With ωB97M-V/SMD//B3LYP-D4 with 12 explicit outer waters and a learned potential's vibrations, we obtain for the aqueous conversion of [WO3F(OH)]²⁻ (trigonal bipyramidal, singlet) to [WO2F(OH)3]²⁻ (octahedral, singlet) (H₂O(l) used to balance the equation) (remark: not checked against measurements; unsure by about 10 kJ/mol) a change in standard Gibbs free energy at 25 °C of 3.0 kJ/mol.
Calculations on the aqueous conversion of [Hg(NH3)(H2O)5]²⁺ (distorted octahedral, singlet) to [Hg(NH3)(H2O)4]²⁺ (trigonal bipyramidal, singlet) (H₂O(l) used to balance the equation) with ωB97M-V/SMD//B3LYP-D4 with no outer waters (remark: not checked against measurements) yield a change in standard Gibbs free energy at 25 °C of 0.6 kJ/mol.
Calculations on the aqueous conversion of [Ti(C8H5O4)(OH)3(H2O)2] (octahedral, singlet, ligand bound by 1 carboxyl O, protonated at carboxyl O) to [Ti(C8H5O4)(OH)3(H2O)] (octahedral, singlet, ligand bound by 2 carboxyl O, protonated at carboxyl O) (balanced by liquid water; ligand, in any protonation state: phthalate) with ωB97M-V/SMD//B3LYP-D4 with 12 explicit outer waters and a learned potential's vibrations (remark: not checked against measurements; unsure by about 10 kJ/mol) yield a change in standard Gibbs free energy at 25 °C of 11.0 kJ/mol.
Calculations on the aqueous conversion of [Fe(NH3)5(H2O)]²⁺ (octahedral, quintet) to [Fe(NH3)5(H2O)]²⁺ (octahedral, singlet) with r²SCAN-D4/SMD//B3LYP-D4 with no outer waters (remark: not checked against measurements) yield a change in standard Gibbs free energy at 25 °C of 52.8 kJ/mol.
Calculations on the aqueous conversion of [Cu(C2O4)(H2O)4] (octahedral, doublet, ligand bound by 2 carboxyl O) to [Cu(C2O4)(H2O)2] (square planar, doublet, ligand bound by 2 carboxyl O) (balanced by liquid water; ligand, in any protonation state: oxalate) with r²SCAN-D4/SMD//B3LYP-D4 with no outer waters (remark: not checked against measurements) yield a change in standard Gibbs free energy at 25 °C of 3.8 kJ/mol.
Calculations on the aqueous conversion of [Cu(C2H4NO2)2(H2O)] (square pyramidal, doublet, ligand bound by 2 amine N and 2 carboxyl O) to [Cu(C2H4NO2)2] (square planar, doublet, ligand bound by 2 amine N and 2 carboxyl O) (balanced by liquid water; ligand, in any protonation state: glycinate) with LC-ωPBE-D3(BJ)/SMD//B3LYP-D4 with no outer waters (remark: not checked against measurements) yield a change in standard Gibbs free energy at 25 °C of -2.4 kJ/mol.
Calculations on the aqueous conversion of [CdCl2(H2O)4] (octahedral, singlet) to [CdCl2(H2O)2] (tetrahedral, singlet) (H₂O(l) used to balance the equation) with ωB97M-V/SMD//B3LYP-D4 with no outer waters (remark: not checked against measurements) yield a change in standard Gibbs free energy at 25 °C of -8.0 kJ/mol.
Calculations on the aqueous conversion of [CoF3(H2O)3]⁻ (octahedral, quartet) to [CoF3(H2O)]⁻ (tetrahedral, quartet) (H₂O(l) used to balance the equation) with ωB97M-V/SMD//B3LYP-D4 with 12 explicit outer waters and a learned potential's vibrations (remark: not checked against measurements; unsure by about 10 kJ/mol) yield a change in standard Gibbs free energy at 25 °C of 36.0 kJ/mol.
Calculations on the aqueous conversion of [VO2(H2PO4)(H2O)3] (octahedral, singlet, ligand bound by 1 phosphoryl O, protonated at phosphoryl O ×2) to [VO2(H2PO4)(H2O)2] (trigonal bipyramidal, singlet, ligand bound by 1 phosphoryl O, protonated at phosphoryl O ×2) (balanced by liquid water; ligand, in any protonation state: phosphate) with ωB97M-V/SMD//B3LYP-D4 with 12 explicit outer waters and a learned potential's vibrations (remark: not checked against measurements; unsure by about 10 kJ/mol) yield a change in standard Gibbs free energy at 25 °C of 9.0 kJ/mol.
Calculations on the aqueous conversion of [HfCl(OH)(H2O)6]²⁺ (dodecahedral, singlet) to [HfCl(OH)(H2O)5]²⁺ (pentagonal bipyramidal, singlet) (H₂O(l) used to balance the equation) with r²SCAN-D4/SMD//B3LYP-D4 with no outer waters (remark: not checked against measurements) yield a change in standard Gibbs free energy at 25 °C of -2.0 kJ/mol.
With ωB97M-V/SMD//B3LYP-D4 with 12 explicit outer waters and a learned potential's vibrations, we obtain for the aqueous conversion of [TaO(C6H4NO2)(OH)2(H2O)] (octahedral, singlet, ligand bound by 1 carboxyl O and 1 ring N) to [Ta(C6H4NO2)(OH)4] (octahedral, singlet, ligand bound by 1 carboxyl O and 1 ring N) (balanced by liquid water; ligand, in any protonation state: picolinate) (remark: not checked against measurements; unsure by about 10 kJ/mol) a change in standard Gibbs free energy at 25 °C of 12.0 kJ/mol.
Calculations on the aqueous conversion of [In(HSO4)(H2O)5]²⁺ (octahedral, singlet, ligand bound by 1 sulfuryl O, protonated at sulfuryl O) to [In(HSO4)(H2O)6]²⁺ (capped trigonal prismatic, singlet, ligand bound by 1 sulfuryl O, protonated at sulfuryl O) (balanced by liquid water; ligand, in any protonation state: sulfate) with LC-ωPBE-D3(BJ)/SMD//B3LYP-D4 with no outer waters (remark: not checked against measurements) yield a change in standard Gibbs free energy at 25 °C of 24.2 kJ/mol.
With LC-ωPBE-D3(BJ)/SMD//B3LYP-D4 with no outer waters, we obtain for the aqueous conversion of [Fe(C3H3O4)(H2O)5]²⁺ (octahedral, sextet, ligand bound by 1 carboxyl O, protonated at carboxyl O) to [Fe(C3H3O4)(H2O)4]²⁺ (octahedral, sextet, ligand bound by 2 carboxyl O, protonated at carboxyl O) (balanced by liquid water; ligand, in any protonation state: malonate) (remark: not checked against measurements) a change in standard Gibbs free energy at 25 °C of -4.2 kJ/mol.
With ωB97M-V/SMD//B3LYP-D4 with 12 explicit outer waters and a learned potential's vibrations, we obtain for the aqueous conversion of [Y(C2O4)(H2O)7]⁺ (capped square antiprismatic, singlet, ligand bound by 2 carboxyl O) to [Y(C2O4)(H2O)6]⁺ (dodecahedral, singlet, ligand bound by 2 carboxyl O) (balanced by liquid water; ligand, in any protonation state: oxalate) (remark: not checked against measurements; unsure by about 10 kJ/mol) a change in standard Gibbs free energy at 25 °C of 4.0 kJ/mol.
Calculations on the aqueous conversion of [Hf(NCS)(OH)3(H2O)2] (distorted octahedral, singlet, ligand bound by 1 N) to [Hf(NCS)(OH)3(H2O)3] (pentagonal bipyramidal, singlet, ligand bound by 1 N) (balanced by liquid water; ligand, in any protonation state: thiocyanate) with ωB97M-V/SMD//B3LYP-D4 with no outer waters (remark: not checked against measurements) yield a change in standard Gibbs free energy at 25 °C of 27.8 kJ/mol.
With ωB97M-V/SMD//B3LYP-D4 with 12 explicit outer waters and a learned potential's vibrations, we obtain for the aqueous conversion of [Cd(NH2OH)2(H2O)5]²⁺ (capped trigonal prismatic, singlet, ligand bound by 1 O on N and 1 amine N, protonated at O on N and amine N) to [Cd(NH2OH)2(H2O)4]²⁺ (octahedral, singlet, ligand bound by 2 amine N, protonated at O on N ×2) (balanced by liquid water; ligand, in any protonation state: hydroxylamine) (remark: not checked against measurements; unsure by about 10 kJ/mol) a change in standard Gibbs free energy at 25 °C of 7.0 kJ/mol.